Simulation summary

At the PBE level, rhombohedral SnSi<sub>4</sub>C<sub>3</sub>Ge<sub>2</sub> [R3m] (pressure: 1.5 GPa) shows a volume of 15.5 Å³/atom.